DFT results

Within mTASK, Al₅GaInSb₇ in No. 160 is found to have a harmonic average of the effective mass of holes over crystal directions of 0.243 m_0.